Calculated properties

DFT-HSE06 run on triclinic Rb4TiO4 (space group P-1) finished: calculated minimum direct band gap = 4.40 eV
r2SCAN+D4 run on rhombohedral HgZnPo2O6 (space group R3) finished: ρ = 9.16 g/cc, formation energy ΔE_cp relative to the most competing phases = 74 meV per atom
DFT-r2SCAN run on monoclinic Cs3TlV2O6F2 (space group P2_1/m) finished: formation energy per atom = -2.50 eV per atom
learned potential, on a structure that it relaxed and DFT didn't run on YCuAs2 (space group I4/mmm), (105) surface finished: H adsorption energy from a machine-learned potential (geometry optimized with that potential, not DFT) = -0.31 eV, ML-potential ΔE_ads(CH3) on the ML-relaxed, not DFT-relaxed, structure = 0.18 eV, H adsorption energy minus CH3 adsorption energy from a machine-learned potential (geometry optimised with that potential, not DFT) = -0.49 eV
VASP (PBEsol with hybrid band edges) run on ZnTe grown in a hydrogen ambient (10^−1 bar, 1000 °C, anion share 0.3) with N at a doping level of 10^20.2 cm⁻³ and given a post-growth anneal at 500 °C finished: solid solubility as log10(atoms/cm³) = 17.49, supersaturation (μ − μ_sat) = 0.700 eV
DFT-HSE06 run on monoclinic KYSiS4 (space group P2_1) finished: calculated minimum direct band gap = 3.91 eV
PET-MAD, by classical dynamics run on orthorhombic Pb2ZnF6 (space group Cmce), element: F, temperature: 800, vacancies: 0 (remark: an upper limit) finished: base-10 logarithm of the tracer self-diffusion coefficient of fluorine (or an upper bound on it) in the perfect lattice at 800 K, from molecular dynamics with a universal machine-learning potential = -7.30 cm²/s, universal-MLIP MD log₁₀(σ) for F ion conduction in the defect-free lattice at T = 800 K (value or upper bound) = -2.12 S/cm
r2SCAN+rVV10 run on NaBaSb (space group P4/nmm) finished: calculated minimum direct band gap = 0.85 eV